First-principles data

With PET-OMAD-S (machine-learned potential), we obtain for a neutral Ti antisite on the Hf site in Ti3WHfC5 [R3m] (40-atom simulation cell, with respect to the elemental phases) an energy of formation of -0.1 eV.
Calculations on a neutral C-site vacancy in CsCO3 [R-3c] (40-atom simulation cell, with respect to the elemental phases) with MACE-MPA-0 (machine-learned potential) (remark: doubtful: it relaxed to a cell whose proportions differ from the given one's by over 8%) yield an energy of formation of 6.7 eV.
Calculations on a neutral Cd-site vacancy (next to 4 Se) in ordered CdS0.25Se0.75 [Amm2] (32-atom simulation cell, with respect to the elemental phases) with r2SCAN+D3(BJ)-ATM (remark: doubtful: it includes the strain energy of another functional's geometry) yield an energy of formation of 3.9 eV.
Calculations on a neutral Ge-on-Co antisite (9-fold site) in Co2Ge [P4/nmm] (24-atom cell, Co-rich) with PET-OMat-S (machine-learned potential) yield an energy of formation of 0.7 eV.
Calculations on a neutral Se antisite on the Pt site (site 1 of 3) in ordered PtS0.8Se1.2 [P-3m1] (45-atom simulation cell, with respect to the elemental phases) with rVV10 yield an energy of formation of 1.5 eV.
With r²SCAN, we obtain for a neutral O-site vacancy in CsC2O2 [C2/m] (40-atom simulation cell, with respect to the elemental phases) an energy of formation of 4.3 eV.
With optB88-vdW, we obtain for a neutral Sn antisite on the Hf site (next to 3 S and 3 Se) in SnHf2S4Se2 [P3m1] (36-atom simulation cell, with respect to the elemental phases) (remark: doubtful: it includes the strain energy of another functional's geometry) an energy of formation of 4.5 eV.
Calculations on a neutral Ru-on-Zn antisite in RuZnSn4 [I4/mcm] (24-atom cell, from the pure elements) with r2SCAN+D3(BJ) yield an energy of formation of 0.3 eV.
Calculations on a neutral Ni-site vacancy in GaNiSc2 [P4/mmm] (32-atom simulation cell, with respect to the elemental phases) with r2SCAN+rVV10 yield an energy of formation of 1.3 eV.
Calculations on neutral interstitial Cu in MoLa3O6 [R-3] (40-atom simulation cell, with respect to the elemental phases) with r²SCAN (remark: not the ground state; doubtful: two programs disagree under PBEsol) yield an energy of formation of 3.2 eV.
Calculations on a neutral Al-site vacancy (next to 1 Ag, 8 Al, 1 Cu and 2 W) in Al8CuAgW2 [P312] (36-atom simulation cell, with respect to the elemental phases) with DFT-LDA (remark: doubtful: it includes the strain energy of another functional's geometry) yield an energy of formation of 2.1 eV.
With r2SCAN+D3(BJ), we obtain for a neutral Zr antisite on the Hf site in ZrHfS2Se2 [P2_1/m] (24-atom simulation cell, with respect to the elemental phases) an energy of formation of 0.0 eV.
Calculations on a neutral Al vacancy (next to 9 Al and 3 Cu) in CoCu2Al3 [P3m1] (54-atom cell, from the pure elements) with r²SCAN yield an energy of formation of 1.0 eV.
Calculations on a neutral Zr-on-Al antisite (next to 9 Al, 4 Cu and 1 Zr) in ZrCu5Al7 [C2] (26-atom cell, from the pure elements) with r²SCAN yield an energy of formation of 0.7 eV.
Calculations on a neutral At-site vacancy in Tl3OAt [P6_3/mmc] (30-atom simulation cell, with respect to the elemental phases) with r2SCAN+D3(BJ)-ATM (remark: doubtful: it includes the strain energy of another functional's geometry) yield an energy of formation of 2.9 eV.
Calculations on a neutral Pt-site vacancy (next to 4 Hf and 8 Pt) in Pt6HfSc [P4/mmm] (32-atom simulation cell, with respect to the elemental phases) with MACE-MPA-0 (machine-learned potential) yield an energy of formation of 2.1 eV.